Computed values

| Compound | Symmetry | Functional | Remark | ΔE relative to the I-42d configuration [meV per atom] |
|---|---|---|---|---|
| HgSnAs2 | Cm | SevenNet-0 (machine-learned potential) | - | 13.74 |
| AgAlSe2 | P-4m2 | mBEEF | doubtful: it includes the strain energy of another functional's geometry | 36.74 |
| orthorhombic BiGaHf2Pt2 | Pmm2 | PET-OMat-S (machine-learned potential) | - | 17.57 |
| orthorhombic ordered Ga0.5Al0.5Bi | Aem2 | WC | doubtful: it includes the strain energy of another functional's geometry | -0.493 |